Calculated properties

Sr4Cu3Ga (space group Pmm2), Pt substituting for Cu (site 2 of 3), 1 in 12 | DFT-PBEsol | substitutional energy -1.81 eV
NbS₇SeW₃ (space group Cm), chlorine at the sulfur position (site 4 of 7), substituted fraction x = 1/14 | MACE-MPA-0 (machine-learned potential) (remark: doubtful: it includes the strain energy of another functional's geometry) | substitutional energy 0.13 eV
InGa2BAs4 (space group R3m), Hg substituting for In, 1 in 4 | r2SCAN+SOC (remark: doubtful: it includes the strain energy of another functional's geometry) | substitutional energy 0.79 eV
Fe₆ScSn₆ (space group P6/mmm), gallium at the tin position (site 3 of 3), substituted fraction x = 1/18 | DFT-r2SCAN | substitutional energy -0.08 eV
O₇Pt₂Tl₂ pyrochlore, lead at the thallium position, substituted fraction x = 1/8 | r2SCAN+rVV10 | substitutional energy -0.15 eV
M'-YTaO4 (space group P2/c), Sb substituting for Ta, 1 in 4 | optB86b-vdW (remark: doubtful: it includes the strain energy of another functional's geometry) | substitutional energy 5.41 eV
Se₄TiZr (space group P2/m), gallium at the titanium position, substituted fraction x = 1/4 | rVV10 | substitutional energy 2.85 eV
AlIrSc₂ (space group Fm-3m), hafnium at the scandium position, substituted fraction x = 1/16 | GAM (remark: doubtful: it includes the strain energy of another functional's geometry) | substitutional energy 0.15 eV
Cd₇MgSSe₇ (space group P3m1), aluminum at the cadmium position (site 6 of 7), substituted fraction x = 1/21 | DFT-PBEsol | substitutional energy 0.20 eV
La₄Ni₃Pb₄ (space group R3), potassium at the lanthanum position (7-fold site), substituted fraction x = 1/12 | DFT-r2SCAN | substitutional energy 1.34 eV
Ag2SnSe2Te (space group Cm), As substituting for Te, 1 in 6 | SevenNet-l3i5 (machine-learned potential) | substitutional energy 0.42 eV
BaS₃Sc₂ (space group P-3m1), indium at the scandium position, substituted fraction x = 1/8 | DFT-HSE06 | substitutional energy 3.58 eV
FeHf₂Si₂ (space group C2/m), aluminum at the silicon position (next to 1 Fe, 7 Hf and 1 Si), substituted fraction x = 1/12 | r2SCAN+SOC (remark: doubtful: it includes the strain energy of another functional's geometry) | substitutional energy 1.12 eV
BaCu₂O₂ (space group I4₁/amd), strontium at the barium position, substituted fraction x = 1/6 | PET-OMat-S (machine-learned potential) | substitutional energy -0.18 eV
orthorhombic CaGe₂O₅, silicon at the oxygen position (site 3 of 4), substituted fraction x = 1/20 | r2SCAN+D3(BJ) | substitutional energy 5.20 eV
Ag₆BiMg (space group P-6m2), gold at the silver position (site 2 of 2), substituted fraction x = 1/18 | DFT (LDA) (remark: doubtful: it includes the strain energy of another functional's geometry) | substitutional energy -0.30 eV
AgAuK₂O₄ (space group Pm), mercury at the silver position, substituted fraction x = 1/4 | DFT-r2SCAN (remark: doubtful: two programs disagree under PBEsol) | substitutional energy 0.28 eV
AuCuIn2Te4 (space group I-4), Pt substituting for Au, 1 in 5 | r2SCAN+SOC (remark: doubtful: it includes the strain energy of another functional's geometry) | substitutional energy 0.54 eV
MgYPt2P2 (space group P63/mmc), Lu substituting for Y, 1 in 6 | PET-OMAD-S (machine-learned potential) | substitutional energy 0.59 eV
InPd₃ (space group Pmmn), zinc at the indium position, substituted fraction x = 1/8 | DFT-HSE06 | substitutional energy 0.74 eV
rocksalt lead selenide (space group Fm-3m), tellurium at the lead position, substituted fraction x = 1/16 | PET-OMat-S (machine-learned potential) | substitutional energy 1.93 eV
La3NiAl5 (space group P31m), Si substituting for Al (9-fold site), 1 in 15 | DFT-HSE06 (remark: doubtful: it includes the strain energy of another functional's geometry) | substitutional energy -0.67 eV
Hf₃PTe₃ (space group P2₁/m), selenium at the tellurium position (4-fold site), substituted fraction x = 1/12 | PET-OMat-S (machine-learned potential) | substitutional energy -0.68 eV
Mg3HgS4 (space group Cmmm), P substituting for S (next to 2 Hg and 4 Mg), 1 in 16 | DFT-PBEsol | substitutional energy 2.22 eV
C₆Ti₃VZr₂ (space group P4/mmm), tantalum at the zirconium position, substituted fraction x = 1/8 | PET-OMat-S (machine-learned potential) | substitutional energy -0.49 eV
Ga3AlN3As (space group Pm), In substituting for Ga (site 4 of 6), 1 in 12 | DFT-r2SCAN | substitutional energy 0.12 eV
BiMnNa (space group P4/nmm), germanium at the bismuth position, substituted fraction x = 1/8 | DFT-PBEsol | substitutional energy 0.33 eV
Ag₂HgS₂SnTe₂ (space group C2), indium at the mercury position, substituted fraction x = 1/4 | r2SCAN+D3(BJ)-ATM (remark: doubtful: it includes the strain energy of another functional's geometry) | substitutional energy -0.39 eV
AuLaS₂ (space group Pnnm), tellurium at the sulfur position, substituted fraction x = 1/16 | rev-vdW-DF2 (remark: doubtful: it includes the strain energy of another functional's geometry) | substitutional energy 1.33 eV
Se₁₀Sn₂TiZr₂ (space group P3m1), aluminum at the tin position (site 1 of 2), substituted fraction x = 1/6 | rVV10 | substitutional energy -0.71 eV
LaInAl (space group P31m), Ag substituting for In, 1 in 9 | DFT-PBEsol | substitutional energy 0.38 eV
HfNb3CN2 (space group C2), B substituting for C, 1 in 5 | SevenNet-0 (machine-learned potential) | substitutional energy -0.24 eV